Calculated properties

orthorhombic barium manganese oxide (BaMn$_2$O$_4$) in Pbcm / r2SCAN+rVV10 / D$_{calc}$ 5.69 g/cm3 / decomposition energy (negative if stable) 68 meV atom⁻¹ / cohesive energy per atom 5.36 eV/atom
monoclinic La$_5$Te$_5$S$_2$ in C2/m / r2SCAN+rVV10 / D$_{calc}$ 5.82 g/cm3 / decomposition energy (negative if stable) 41 meV atom⁻¹ / cohesive energy per atom 5.35 eV/atom / electronic density of states at the Fermi level N(E$_F$) 0.18 per eV per atom
BiB3O6 in Pca21 / DFT (r2SCAN) / D$_{calc}$ 6.35 g/cm3 / decomposition energy (negative if stable) -18 meV atom⁻¹ / cohesive energy per atom 6.10 eV/atom; vs experimental value: BiB3O6 (C2): density = 4.896 g/cm³
trigonal Hg$_2$CdSe$_2$S in P3m1 / r2SCAN+rVV10 / D$_{calc}$ 7.05 g/cm3 / decomposition energy (negative if stable) 35 meV atom⁻¹ / cohesive energy per atom 2.28 eV/atom
wurtzite lithium bromide in P6$_3$mc / DFT (r2SCAN) / D$_{calc}$ 2.88 g/cm3 / decomposition energy (negative if stable) -922 meV atom⁻¹ / cohesive energy per atom 3.20 eV/atom; vs experimental value: LiBr (Fm-3m): cohesive energy = 3.18 eV per atom (heats of formation); LiBr (rock-salt, Fm-3m): density = 3.46 g/cm³
HgCd2SeS2 in Cmc21 / r2SCAN+rVV10 / D$_{calc}$ 5.98 g/cm3 / decomposition energy (negative if stable) 29 meV atom⁻¹ / cohesive energy per atom 2.61 eV/atom
monoclinic HfTeSe$_4$ in P2/m / vdW-DF-cx / D$_{calc}$ 6.61 g/cm3 / decomposition energy (negative if stable) 47 meV atom⁻¹
tetragonal silver mercury gallium sulfide (AgHg$_2$GaS$_4$) in I-4, NM calculation / r2SCAN+rVV10 / D$_{calc}$ 6.29 g/cm3 / cohesive energy per atom 2.90 eV/atom
monoclinic strontium gold oxide (SrAuO$_2$) in C2/m / DFT (r2SCAN) / D$_{calc}$ 8.31 g/cm3 / decomposition energy (negative if stable) 49 meV atom⁻¹ / cohesive energy per atom 4.41 eV/atom
tetragonal Fe-Ir compound Fe$_{13}$Ir$_3$ in P4/mmm / DFT (r2SCAN) / D$_{calc}$ 10.85 g/cm3 / decomposition energy (negative if stable) -3 meV atom⁻¹ / cohesive energy per atom 5.26 eV/atom / electronic density of states at the Fermi level N(E$_F$) 0.42 per eV per atom
ScNiIn in Pmma / DFT (r2SCAN) / D$_{calc}$ 6.81 g/cm3 / decomposition energy (negative if stable) 0 meV atom⁻¹ / cohesive energy per atom 4.22 eV/atom / electronic density of states at the Fermi level N(E$_F$) 0.72 per eV per atom
orthorhombic cesium silver vanadium sulfide (Cs$_2$AgVS$_4$) in Fddd / DFT (r2SCAN) / D$_{calc}$ 3.63 g/cm3 / decomposition energy (negative if stable) -45 meV atom⁻¹ / cohesive energy per atom 3.76 eV/atom
cubic Nb-W compound Nb$_{11}$W$_5$ in Pm-3m / DFT (r2SCAN) / D$_{calc}$ 11.70 g/cm3 / decomposition energy (negative if stable) 18 meV atom⁻¹ / cohesive energy per atom 6.93 eV/atom / electronic density of states at the Fermi level N(E$_F$) 1.00 per eV per atom
hexagonal aluminum zirconium nitride (AlZr$_3$N$_2$) in P6$_3$/mmc / DFT (r2SCAN) / D$_{calc}$ 6.11 g/cm3 / decomposition energy (negative if stable) 46 meV atom⁻¹ / cohesive energy per atom 6.48 eV/atom / electronic density of states at the Fermi level N(E$_F$) 0.39 per eV per atom
BaNd2NiO5 in Immm / hybrid DFT (HSE06) / D$_{calc}$ 7.06 g/cm3 / decomposition energy (negative if stable) -4 meV atom⁻¹
triclinic Sr$_4$Ca$_3$HgCo$_4$(PO$_4$)$_8$ in P1 / r2SCAN+U / D$_{calc}$ 4.22 g/cm3 / decomposition energy (negative if stable) 17 meV atom⁻¹
orthorhombic tungsten silicide (W$_2$Si) in Fddd / DFT (r2SCAN) / D$_{calc}$ 15.23 g/cm3 / decomposition energy (negative if stable) 1 meV atom⁻¹ / cohesive energy per atom 7.03 eV/atom / electronic density of states at the Fermi level N(E$_F$) 0.39 per eV per atom
tetragonal Ba$_8$SrZn$_7$As$_8$F$_8$ in I-4m2 / r2SCANh / D$_{calc}$ 5.55 g/cm3 / decomposition energy (negative if stable) 55 meV atom⁻¹
Pu2C3-type dithorium tricarbide / DFT (r2SCAN) / D$_{calc}$ 10.56 g/cm3 / decomposition energy (negative if stable) 22 meV atom⁻¹ / cohesive energy per atom 7.32 eV/atom / electronic density of states at the Fermi level N(E$_F$) 0.37 per eV per atom
LaGaOS2 in Pbcm / DFT (r2SCAN) / D$_{calc}$ 5.16 g/cm3 / decomposition energy (negative if stable) 13 meV atom⁻¹ / cohesive energy per atom 5.26 eV/atom
monoclinic titanium tantalum oxide (Ti$_4$TaO$_8$) in C2/m / r2SCAN+U+rVV10 / D$_{calc}$ 5.34 g/cm3 / decomposition energy (negative if stable) 161 meV atom⁻¹
rhombohedral NbTeSe in R3m / DFT (r2SCAN) / D$_{calc}$ 6.37 g/cm3 / decomposition energy (negative if stable) 10 meV atom⁻¹ / cohesive energy per atom 4.51 eV/atom / electronic density of states at the Fermi level N(E$_F$) 0.38 per eV per atom
rhombohedral Ti$_4$CN$_3$ in R-3m / DFT-PBEsol / D$_{calc}$ 5.40 g/cm3 / decomposition energy (negative if stable) 9 meV atom⁻¹ / electronic density of states at the Fermi level N(E$_F$) 0.35 per eV per atom
Ca12PtV7O32 in P1 / DFT (r2SCAN) / D$_{calc}$ 3.87 g/cm3 / decomposition energy (negative if stable) 28 meV atom⁻¹ / cohesive energy per atom 5.87 eV/atom
cubic iron manganese silicide (Fe$_2$MnSi) in Fm-3m / DFT (r2SCAN) / D$_{calc}$ 7.49 g/cm3 / decomposition energy (negative if stable) 85 meV atom⁻¹ / cohesive energy per atom 4.49 eV/atom / electronic density of states at the Fermi level N(E$_F$) 0.58 per eV per atom
K4MgCl6 in R-3c / r2SCAN+rVV10 / D$_{calc}$ 2.19 g/cm3 / decomposition energy (negative if stable) -6 meV atom⁻¹ / cohesive energy per atom 3.51 eV/atom
orthorhombic Tm-Ni-Ir compound TmNiIr in Imma / DFT (r2SCAN) / D$_{calc}$ 14.62 g/cm3 / decomposition energy (negative if stable) -15 meV atom⁻¹ / electronic density of states at the Fermi level N(E$_F$) 0.85 per eV per atom
NaSmTiO4 in P4/nmm / DFT (r2SCAN) / D$_{calc}$ 5.35 g/cm3 / decomposition energy (negative if stable) 10 meV atom⁻¹
monoclinic Y$_3$NTe$_3$ in P2$_1$/c / DFT (r2SCAN) / D$_{calc}$ 5.51 g/cm3 / decomposition energy (negative if stable) 3 meV atom⁻¹ / cohesive energy per atom 5.20 eV/atom
monoclinic lithium scandium chloride (Li$_3$ScCl$_6$) in C2 / DFT (r2SCAN) / D$_{calc}$ 2.22 g/cm3 / decomposition energy (negative if stable) 1 meV atom⁻¹ / cohesive energy per atom 3.87 eV/atom
monoclinic Mg-Cd-In compound Mg$_2$Cd$_3$In$_6$ in C2/m / MS2 / D$_{calc}$ 6.99 g/cm3 / electronic density of states at the Fermi level N(E$_F$) 0.41 per eV per atom
cubic In$_{32}$GeP$_{31}$ in P-43m / r2SCAN+rVV10 / D$_{calc}$ 4.77 g/cm3 / decomposition energy (negative if stable) 16 meV atom⁻¹ / cohesive energy per atom 3.43 eV/atom / electronic density of states at the Fermi level N(E$_F$) 0.17 per eV per atom